Within revTPSS, FeB4 (No. 58) is found to have a formation energy per atom of -0.20 eV/atom.
Within optB88-vdW, Sn2NbSe3Te3 (No. 156) is found to have a mean atomic volume of 27.9 Å^3/atom.